When Cd substituting for Ag in Ru6CoAg [P4/mmm] (1 in 4) is calculated with HSE06, the DOS near EF (about ±0.4 eV) is 0.856 states/eV per atom. We ran GAM on a neutral interstitial H atom in PdZn8 [No. 139] (simulation box of 27 atoms) and found that its DOS near EF (about ±0.4 eV) is 0.244 states/eV per atom. When a neutral Y self-interstitial in CaY2Te3 [No. 164] (simulation box of 24 atoms) is calculated with PBEsol+SOC, the DOS near EF (about ±0.4 eV) is 0.511 states/eV per atom. When a neutral Mg vacancy in CaMgIn [P31m] (27-atom cell) is calculated with BLYP, the DOS near EF (about ±0.4 eV) is 0.668 states/eV per atom. We ran r2SCAN on substitutional Pt on the Au site (site 2 of 2) in Au3O4 [No. 14] (on 1 of 12 sublattice sites) and found that its DOS near EF (about ±0.4 eV) is 0.336 states/eV per atom. We ran LDA on neutral Ag on the Ni site in Mg2NiAg [No. 123] (simulation box of 32 atoms) and found that its DOS near EF (about ±0.4 eV) is 0.404 states/eV per atom. When a neutral Au vacancy (next to 3 Au, 4 Ca, 3 In and 1 Pd) in Ca2PdAu3In2 [P3m1] (32-atom cell) is calculated with r2SCAN+SOC, the DOS near EF (about ±0.4 eV) is 0.433 states/eV per atom. We ran optB88-vdW on Ca6NiAs2 [No. 189] and found that its DOS near EF (about ±0.4 eV) is 0.544 states/eV per atom. We ran BEEF-vdW on substitutional Nb on the Ta site (next to 12 Co, 3 Ta and 1 W) in Ta2WMoCo8 [No. 156] (on 1 of 6 sublattice sites) and found that its DOS near EF (about ±0.4 eV) is 1.475 states/eV per atom, its spin polarisation of the electronic states near the Fermi level is -17.95 %, its net spin magnetization integrated over the cell is 20.43 Bohr magnetons and its maximum local spin moment is 1.275 Bohr magnetons. When Nb4WMo5 [P4/mmm] is calculated with PBEsol, the DOS near EF (about ±0.4 eV) is 0.595 states/eV per atom. When Ga substituting for Sn in A15 Mo3Sn [Pm-3n] (1 in 8) is calculated with HSE06, the DOS near EF (about ±0.4 eV) is 0.447 states/eV per atom. We ran r2SCAN+D3(BJ) on a neutral interstitial H atom in Ag4CuIn [No. 8] (simulation box of 36 atoms) and found that its DOS near EF (about ±0.4 eV) is 0.246 states/eV per atom. We ran LDA on a neutral In interstitial in Ag5ZnIn [P4/mmm] (28-atom cell) and found that its DOS near EF (about ±0.4 eV) is 0.292 states/eV per atom. We ran r2SCAN+rVV10 on Ti3Pt [Pm-3n] and found that its DOS near EF (about ±0.4 eV) is 1.146 states/eV per atom. We ran r2SCAN on a neutral Ge vacancy defect in La2InGe [No. 38] (simulation box of 28 atoms) and found that its DOS near EF (about ±0.4 eV) is 0.926 states/eV per atom. We ran r2SCAN on substitutional Zr on the Nb site (next to 12 Al) in Ti3Nb3Al10 [No. 65] (on 1 of 6 sublattice sites) and found that its DOS near EF (about ±0.4 eV) is 0.491 states/eV per atom. We ran MS1 on Sr4Ti4O11 [No. 25] and found that its DOS near EF (about ±0.4 eV) is 0.226 states/eV per atom, its spin polarisation of the electronic states near the Fermi level is 30.16 % and its maximum local spin moment is 0.344 Bohr magnetons. We ran LDA on substitutional Sn on the Ge site in V4GaGe [No. 123] (on 1 of 4 sublattice sites) and found that its DOS near EF (about ±0.4 eV) is 0.802 states/eV per atom. We ran OFR2 on substitutional Ru on the Cr site in C15 NbCr2 (on 1 of 16 sublattice sites) and found that its DOS near EF (about ±0.4 eV) is 1.169 states/eV per atom. When Hf4RuRh [No. 123] is calculated with rVV10, the DOS near EF (about ±0.4 eV) is 0.888 states/eV per atom. When substitutional Mg on the vanadium site in Cu3Au-type VIr3 (on 1 of 8 sublattice sites) is calculated with HSE06, the DOS near EF (about ±0.4 eV) is 0.372 states/eV per atom. We ran r2SCAN on Au3Cd5 [No. 15] and found that its DOS near EF (about ±0.4 eV) is 0.213 states/eV per atom. We ran mBEEF on substitutional In on the Al site in Co2Al2Si [No. 164] (on 1 of 12 sublattice sites) and found that its DOS near EF (about ±0.4 eV) is 0.577 states/eV per atom. We ran mBEEF on substitutional Nb on the Al site in FeAl [No. 221] (on 1 of 16 sublattice sites) (remark: doubtful: the cells may be in different spin or electronic states, so their differences needn't come from the stated change) and found that its DOS near EF (about ±0.4 eV) is 0.510 states/eV per atom, its spin polarisation of the electronic states near the Fermi level is -58.44 %, its net spin magnetization integrated over the cell is 10.79 Bohr magnetons and its maximum local spin moment is 1.518 Bohr magnetons.